Calculated properties

r2SCAN+rVV10 predicts that the etch step *HfF4 + HF(g) → *HfF4-F + H (on 1 O) (HF splitting its H-F bond) on a-HfO2 with 6.7 F/nm² (at a site where one Hf atom starts bonded to O at 1.96, O at 2.03, O at 2.03, F at 2.16, F at 2.18, F at 2.25, F at 2.43 Å, 1.19 nm² cell) (remark: one patch of a glass that a learned potential made; one site of one small amorphous model; the saddle covers only a later part of the step; the surface is metastable, as it has a lower form) has a Bader charge of the reacting Hf atom at the transition state of 2.77 e, a Bader charge of the reacting O atom at the transition state of -1.35 e, a Bader charge of the reacting F atom at the transition state of -0.75 e and a Bader charge of the reacting H atom at the transition state of 0.67 e. transition-state theory on optB88-vdW//r2SCAN+rVV10 gives tetrakis(dimethylamido)hafnium adsorbed on amorphous Si3N4 with 4.3 NH2 and 4.3 NH per nm² (1.16 nm² cell) (remark: not checked against measurements; one patch of a glass that a learned potential made; the adsorbed molecule has a nearly broken bond; the slab has a lower form) a Arrhenius activation energy of molecular desorption (250 °C) of 1.14 eV, a log10 of the rate constant of molecular desorption in s⁻¹ (150 °C) of 9.9 and a log10 of the rate constant of molecular desorption in s⁻¹ (250 °C) of 12.6.